Simulation summary

r²SCAN+rVV10 gives NbTi2Ru intermetallic (P4/mmm, tetragonal) an enthalpy of formation of -0.4 eV per atom.
PET-MAD-S 1.6 (machine-learned potential) predicts that Mg3PdZn2 intermetallic (P4/mmm, tetragonal) has a bulk modulus of 62 GPa.
DFT-LDA predicts that ZnPbPAs (R3m, rhombohedral) has a softest optical mode frequency at q = 0 (negative if unstable) of 46.34 cm-1.
r2SCAN meta-GGA gives Mg2SeTe (I-42d) (remark: without LO-TO splitting) a maximum zone-center phonon frequency (no LO-TO splitting) of 306 cm-1.
r2SCAN meta-GGA predicts that Zn3TeS2 (I2_12_12_1, orthorhombic) (+3% equibiaxial strain in (001)) (remark: doubtful) has an average high-frequency dielectric constant of 8.480 and a polarization-averaged long-wavelength refractive index of 2.912.
G0W0+BSE predicts that beta-oxalic acid (C2H2O4) (P = 3 GPa) has a binding energy of the lowest zero-momentum exciton of 2.610 eV, a lowest bright exciton energy of 6.153 eV and a refractive index at λ = 589 nm from the Bethe–Salpeter equation of 1.643.
DFT (PBEsol) gives Y3LuNi4Sb4 (P-43m) (remark: doubtful: the gap is so narrow that the bands may be inverted) a harmonic average of the effective mass of holes over crystal directions of 0.252 m₀.
HSE06 hybrid DFT gives the iridium silicide Ir5Si (Cmmm, orthorhombic) (remark: without LO-TO splitting) a maximum zone-center phonon frequency (no LO-TO splitting) of 267 cm-1.
vdW-DF predicts that Zn3TiRh4 intermetallic (P4/mmm, tetragonal) has a DOS near EF (about ±0.2 eV) of 0.366 states/eV per atom.
DFT-LDA gives YFe2SiP (I4mm, tetragonal) (remark: doubtful: it includes the strain energy of another functional's geometry) an enthalpy of formation of -1.1 eV per atom.
DFT (PBEsol) gives Bi2InSe4Cl (C2/m, monoclinic) (remark: doubtful) a static relative permittivity of 53.
HSE06 hybrid DFT gives YNi4Ga intermetallic (Cmmm, orthorhombic) (using the YNi4Si cell parameters) (remark: without LO-TO splitting) a maximum zone-center phonon frequency (no LO-TO splitting) of 336 cm-1.